Computed values

r2SCAN+rVV10 gives a surface Al atom (bonded to H and 9 Al; level with the adsorbate-free surface's top heavy atom) beside the adsorbed product of the step OMe* → H2C=O* + H* (earlier: OMe is adsorbed alone) on uncovered (111) face of aluminum (adsorbed at a surface density of 0.91 × 10¹⁴ per cm²) (remark: the product may have lower forms) an internuclear distance of the aluminum-hydrogen bond of 1.79 Å, a shortest Al–Al bond length of 2.70 Å and a longest Al-Al bond distance of 3.00 Å.